In2PSb (No. 156) was studied in DFT-PBEsol, where its lowest optical phonon at the zone centre (negative if imaginary) equals 32.53 cm⁻¹.